{"formula": "Sc3AlB4", "sg": "Pmmm, no. 47", "xc": "DFT (PBEsol)", "density [g cm⁻³]": 3.58, "formation energy with respect to competing phases [meV atom⁻¹]": 33, "electronic density of states at the Fermi level N(E_F) [per eV per atom]": 0.28}
{"formula": "Ba3AlSb3", "sg": "Cmce, no. 64", "xc": "r2SCAN+rVV10", "density [g cm⁻³]": 4.96, "formation energy with respect to competing phases [meV atom⁻¹]": -29, "crystal binding energy relative to isolated atoms [eV/atom]": 3.82, "lab value": "density 4.998 g/cm³ (orthorhombic, calculated from the unit cell, X-ray diffraction)"}
{"formula": "Cd3Te2S", "sg": "P3m1, no. 156", "xc": "DFT (r2SCAN)", "density [g cm⁻³]": 5.44, "formation energy with respect to competing phases [meV atom⁻¹]": 46, "crystal binding energy relative to isolated atoms [eV/atom]": 2.39}
{"formula": "Na2InBi5", "sg": "I4/mmm, no. 139", "xc": "r2SCAN+rVV10", "density [g cm⁻³]": 8.65, "formation energy with respect to competing phases [meV atom⁻¹]": 75, "crystal binding energy relative to isolated atoms [eV/atom]": 2.34, "electronic density of states at the Fermi level N(E_F) [per eV per atom]": 0.46}